DFT results

NaCrTe2 [R-3m, No. 166] was studied in DFT-PBE, where its calculated least direct gap equals 0.87 eV.